{"formula": "MoRuSi", "sg": "F-43m", "xc": "PBE", "remark": "doubtful", "density of states within about 0.2 eV of the Fermi energy [states/eV per atom]": 0.130}
{"formula": "AlTaS4", "sg": "Cmmm", "case": "-1% axial strain in the [100] direction", "xc": "PBEsol", "density of states within about 0.2 eV of the Fermi energy [states/eV per atom]": 0.159, "energy difference ΔE with respect to the unstrained lattice [meV atom⁻¹]": 1.673, "uniaxial stress σ (positive in tension) [GPa]": -2.574}
{"formula": "PdNi2", "sg": "C2/c", "case": "(010) biaxial strain, ε = -1.6%", "xc": "PW91", "density of states within about 0.2 eV of the Fermi energy [states/eV per atom]": 1.592, "degree of spin polarisation around EF [%]": -77.82, "highest spin moment of any atom [μ_B]": 0.696}
{"formula": "BiSbTe3", "sg": "R3m", "case": "at a pressure of 6 GPa", "xc": "r2SCAN", "remark": "doubtful: the k-mesh, or the interpolation on it, may be too coarse", "density of states within about 0.2 eV of the Fermi energy [states/eV per atom]": 0.333}
{"formula": "LaTiO3 (lanthanum titanium trioxide)", "sg": "Pm-3m", "case": "using the LaCoO3 cell parameters", "xc": "r2SCAN", "density of states within about 0.2 eV of the Fermi energy [states/eV per atom]": 0.356}
{"formula": "SrGaNO2", "sg": "P4/mmm", "case": "using the SrFeNO2 cell parameters", "xc": "AM05", "density of states within about 0.2 eV of the Fermi energy [states/eV per atom]": 0.853}
{"formula": "NiSn3P4", "sg": "I-42m", "case": "at a pressure of 4 GPa", "xc": "PBEsol", "remark": "doubtful", "density of states within about 0.2 eV of the Fermi energy [states/eV per atom]": 0.073}
{"formula": "NiAs-type molybdenum mononitride", "case": "strained +6.75% in shear between [1-100] and [11-20]", "xc": "LDA", "density of states within about 0.2 eV of the Fermi energy [states/eV per atom]": 0.487, "average Fermi velocity [10⁵ m/s]": 6.788}
{"formula": "MgZn3B", "sg": "P6/mmm", "case": "at a pressure of 6 GPa", "xc": "PBE", "density of states within about 0.2 eV of the Fermi energy [states/eV per atom]": 0.310}
{"formula": "AgCu2Sn", "sg": "P4/mmm", "xc": "LDA", "density of states within about 0.2 eV of the Fermi energy [states/eV per atom]": 0.281, "average Fermi velocity [10⁵ m/s]": 11.17}
{"formula": "MnP-type platinum monogermanide", "case": "(001) biaxial strain, ε = -3.6%", "xc": "LDA", "density of states within about 0.2 eV of the Fermi energy [states/eV per atom]": 0.272}
{"formula": "HfTe2 (hafnium ditelluride)", "sg": "P-3m1", "xc": "r2SCAN", "density of states within about 0.2 eV of the Fermi energy [states/eV per atom]": 0.225, "average Fermi velocity [10⁵ m/s]": 4.698}
{"formula": "TiNbSi4", "sg": "Amm2", "case": "+1.5% axial strain in the [001] direction", "xc": "PBEsol", "density of states within about 0.2 eV of the Fermi energy [states/eV per atom]": 0.425, "energy difference ΔE with respect to the unstrained lattice [meV atom⁻¹]": 1.782, "uniaxial stress σ (positive in tension) [GPa]": 2.570}
{"formula": "Se (selenium)", "sg": "Pm-3m", "xc": "LDA", "density of states within about 0.2 eV of the Fermi energy [states/eV per atom]": 0.481, "average Fermi velocity [10⁵ m/s]": 16.41}
{"formula": "hcp tantalum", "sg": "P6_3/mmc", "xc": "PBEsol", "density of states within about 0.2 eV of the Fermi energy [states/eV per atom]": 1.253, "average Fermi velocity [10⁵ m/s]": 4.798, "energy relative to the body-centred cubic (bcc) structure [meV atom⁻¹]": 295.1}
{"formula": "PbCdTe2", "sg": "P4/mmm", "case": "at 1.5 GPa", "xc": "BLYP", "density of states within about 0.2 eV of the Fermi energy [states/eV per atom]": 0.267, "average Fermi velocity [10⁵ m/s]": 4.274}
{"formula": "AuGaOSe", "sg": "Pmm2", "case": "at a pressure of 2 GPa", "xc": "r2SCAN+D4", "density of states within about 0.2 eV of the Fermi energy [states/eV per atom]": 0.374}
{"formula": "TaMoCo6", "sg": "P4/mmm", "xc": "r2SCAN", "density of states within about 0.2 eV of the Fermi energy [states/eV per atom]": 0.829}
{"formula": "Mo3Ir", "sg": "Pmm2", "case": "using the Ru3Ir cell parameters", "xc": "revPBE", "density of states within about 0.2 eV of the Fermi energy [states/eV per atom]": 1.016}
{"formula": "hcp Ni", "sg": "P63/mmc", "xc": "revPBE", "density of states within about 0.2 eV of the Fermi energy [states/eV per atom]": 2.086, "average Fermi velocity [10⁵ m/s]": 1.924, "degree of spin polarisation around EF [%]": -83.84, "highest spin moment of any atom [μ_B]": 0.663, "experiment": "Ni (fcc, Fm-3m): ordered moment 0.6 μB (for Ni, 0 K, neutron diffraction)"}
{"formula": "hexagonal close-packed aluminum", "xc": "PBEsol", "density of states within about 0.2 eV of the Fermi energy [states/eV per atom]": 0.423, "average Fermi velocity [10⁵ m/s]": 14.68}
{"formula": "Mn6Cd2CN", "sg": "P4/mmm", "xc": "PBE", "remark": "doubtful", "density of states within about 0.2 eV of the Fermi energy [states/eV per atom]": 0.698}
{"formula": "RhCo", "sg": "P-6m2", "case": "+1% biaxial strain in the (0001) plane", "xc": "PBEsol", "density of states within about 0.2 eV of the Fermi energy [states/eV per atom]": 1.157, "average Fermi velocity [10⁵ m/s]": 3.434, "degree of spin polarisation around EF [%]": -17.77, "highest spin moment of any atom [μ_B]": 1.979}
{"formula": "Sr2RuSnO6", "sg": "I4/m", "xc": "PBE", "density of states within about 0.2 eV of the Fermi energy [states/eV per atom]": 0.494, "degree of spin polarisation around EF [%]": -99.92, "highest spin moment of any atom [μ_B]": 1.402}
{"formula": "Ga2NP", "sg": "P3m1", "case": "using the Al2NP cell parameters", "xc": "RPBE", "density of states within about 0.2 eV of the Fermi energy [states/eV per atom]": 0.074}
{"formula": "Nb4TiN5", "sg": "I4/mmm", "case": "(100) biaxial strain, ε∥ = +1%, ε⊥ = 0", "xc": "r2SCAN", "remark": "doubtful", "density of states within about 0.2 eV of the Fermi energy [states/eV per atom]": 0.430}
{"formula": "TiPt3Si3Ge", "sg": "Pm", "xc": "PBE", "density of states within about 0.2 eV of the Fermi energy [states/eV per atom]": 0.555}
{"formula": "Fe4ZnB4Si", "sg": "Cmmm", "case": "in the ferromagnetic phase", "xc": "LAK", "density of states within about 0.2 eV of the Fermi energy [states/eV per atom]": 0.259, "degree of spin polarisation around EF [%]": -17.04, "highest spin moment of any atom [μ_B]": 1.662}
{"formula": "HfVN2", "sg": "R-3m", "case": "using the TiVN2 cell parameters", "xc": "r2SCAN", "density of states within about 0.2 eV of the Fermi energy [states/eV per atom]": 0.393, "average Fermi velocity [10⁵ m/s]": 5.362}
{"formula": "WMoN2", "sg": "P-3m1", "xc": "PBEsol", "density of states within about 0.2 eV of the Fermi energy [states/eV per atom]": 0.447, "average Fermi velocity [10⁵ m/s]": 7.321}
{"formula": "NaSb", "sg": "P4/mmm", "case": "using the NaBi cell parameters", "xc": "SCAN", "density of states within about 0.2 eV of the Fermi energy [states/eV per atom]": 0.364, "average Fermi velocity [10⁵ m/s]": 10.56}
{"formula": "Mn2NiGaN", "sg": "P4/mmm", "xc": "vdW-DF-cx", "density of states within about 0.2 eV of the Fermi energy [states/eV per atom]": 0.575, "degree of spin polarisation around EF [%]": -1.56, "highest spin moment of any atom [μ_B]": 1.599}